DFT results

OH-terminated α-cristobalite SiO₂(101) bearing 4.9 single Si–OH groups per square nanometer, Al atom (in AlCl; bonded to Cl, and to 2 O and Si of the surface) of reacted AlCl (turned into AlClHO (with OH from the slab, on O and Si)), adsorbed at a surface density of 0.61 × 10¹⁴ per cm² by r²SCAN ΔSCF on r²SCAN+rVV10 geometries (remark: not checked against measurements; other products may be lower) -> core-level Al 2p3/2 binding-energy shift (relative to Al bonded to Cl in gaseous aluminium monochloride) -1.76 eV, initial-state part of the Al 2p3/2 shift (relative to Al bonded to Cl in gaseous aluminium monochloride) -0.17 eV, final-state (screening) part of the Al 2p3/2 shift (relative to Al bonded to Cl in gaseous aluminium monochloride) -1.59 eV